Simulation summary

We ran r²SCAN + Landauer transport on the Σ5 (001) twist grain boundary in C11b WSi2 (remark: this method missed its lab check on pure metals' clean boundaries; a lower structure may exist; sensitive to the cell, as the crystal has few channels; may not be converged) and found that its area-specific resistance is 18.6 fΩ m², its mean electron reflection probability is 71.5 % and its Landauer conductance divided by cross-sectional area is 0.03842 ×10¹⁵ S/m².
We ran r²SCAN + Landauer transport on the hcp Ru(0001) / 4 atomic planes of rock-salt TiC(001) / hcp Ru(0001) junction (listed from the bottom up, matched at 15:10:15 surface cells, strained by up to 1.8%, each crystal's close-packed rows turned from the last one's by 4° then 4°) (remark: this method missed its lab check on sharp joins of pure metals; an idealized interface) and found that its area-specific resistance is 2.65 fΩ m², its mean electron reflection probability is 81.7 % and its Landauer conductance divided by cross-sectional area is 0.3084 ×10¹⁵ S/m².
We ran PBEsol + Landauer transport on the hcp Ru(0001) / CsCl-type NiAl(110) junction (listed from the bottom up, matched at 11:6 surface cells, strained by up to 1.7%, close-packed rows parallel) (remark: the same calculation in r2SCAN missed its lab check on sharp joins of pure metals; an idealized interface) and found that its area-specific resistance is 1.31 fΩ m², its mean electron reflection probability for incidence from the lower Ru is 71.6 %, its average reflection probability of electrons arriving from the overlying NiAl is 54.1 % and its Landauer conductance divided by cross-sectional area is 0.4780 ×10¹⁵ S/m².
When the N-terminated rock-salt TiN(111) / L12 Al3Sc(111) junction (listed bottom to top, 4:1 surface-cell match, strain ≤ 1.8%, close-packed rows parallel) is calculated with PBEsol + Landauer transport (remark: the same calculation in r2SCAN missed its lab check on sharp joins of pure metals; an idealized interface), the area-specific resistance is 2.42 fΩ m², the average reflection probability for electrons incident from the lower TiN is 79.5 %, the average reflection probability of electrons arriving from the overlying Al₃Sc is 51.2 % and the Landauer conductance divided by cross-sectional area is 0.2706 ×10¹⁵ S/m².
When the asymmetric 26.5° grain boundary (7 -12 4)/(-13 -6 2) (Σ19) in fcc Ir is calculated with LAK + Landauer transport (remark: the same calculation in r2SCAN missed its lab check), the area-specific resistance is 0.636 fΩ m², the R̄ (incident from (7 1̄2 4) grain) is 55.6 %, the R̄ (incident from (1̄3 6̄ 2) grain) is 56.4 % and the Landauer conductance divided by cross-sectional area is 0.8801 ×10¹⁵ S/m².
We ran PBEsol + Landauer transport on the Rh(111)/Ir(111) interface between fcc Rh and fcc Ir (the lowest in energy of 3 small samples, listed from the bottom up, strained by up to 0.6%, close-packed rows parallel, with about 50% of the atoms exchanged at random between the two interfacial planes) (remark: the same calculation in r2SCAN missed its lab check on sharp joins of pure metals; the mixing is imposed, and needn't be stable) and found that its area-specific resistance is 0.0683 fΩ m², its mean electron reflection probability for incidence from the lower Rh is 17.4 %, its average electron reflection coefficient, incident from the top Ir is 7.05 % and its Landauer conductance divided by cross-sectional area is 1.792 ×10¹⁵ S/m².
When the asymmetric 38.8° grain boundary (-8 -11 10)/(16 -5 -2) (Σ95) in CsCl-type RuAl is calculated with r²SCAN + Landauer transport (remark: this method missed its lab check on pure metals' clean boundaries; a form of nearly equal energy has another resistance), the area-specific resistance is 1.53 fΩ m², the R̄ (incident from (8̄ 1̄1 10) grain) is 68.1 %, the R̄ (incident from (16 5̄ 2̄) grain) is 66.4 % and the Landauer conductance divided by cross-sectional area is 0.4408 ×10¹⁵ S/m².
We ran r²SCAN + Landauer transport on the N-terminated NaCl-type TiN(111)/fcc Ir(111) heterostructure (stack order bottom → top, 13:16 coincidence-lattice match, strained by at most 0.4%, twist angle 14° between consecutive crystals' close-packed rows) (remark: this method missed its lab check on sharp joins of pure metals; an idealized interface) and found that its area-specific resistance is 1.65 fΩ m², its average reflection probability for electrons incident from the lower TiN is 67.0 %, its average electron reflection coefficient, incident from the top Ir is 76.8 % and its Landauer conductance divided by cross-sectional area is 0.4367 ×10¹⁵ S/m².